crystal	space group	theory	result
perovskite NdNiO3	Pnma	r2SCAN+U	shear elastic modulus 78 GPa; Young's modulus 203 GPa
Cs2SrTaO4F	P4/nmm	r2SCAN meta-GGA	total magnetic moment per atom 0.00 Bohr magnetons per atom